DFT results

| Formula | Symmetry | System | Method | Work function Φ [eV] |
|---|---|---|---|---|
| MgAu8Al2 | C2/m | (001) surface, 12.4 Å film | PBEsol | 4.62 |
| (10-10)-oriented Mg2BaLi2Si2 surface | R-3m | 3.9 Å film | rMS-RPBEl | 2.32 |
| (0 0 1)-oriented InIrO4 surface | P21/c | 13.1 Å film | PBEsol | 5.70 |
| (1 0 1)-oriented Co5TaTi4 surface | P4/mmm | 11.4 Å film | r2SCAN | 3.99 |
| Hf2Ir | I4/mmm | (100) surface, 8.1 Å film | SG4 | 3.77 |
| (1 1 0)-oriented Ni2Nb3 surface | I4/mmm | 6.8 Å film | r2SCAN | 4.42 |
| (1 1 1)-oriented L12 InPt3 surface | - | 6.9 Å film | HSE06 | 5.00 |
| (1 0 1)-oriented Al3Ru2Mg surface | P4/mmm | 11.7 Å film | rev-vdW-DF2 | 4.19 |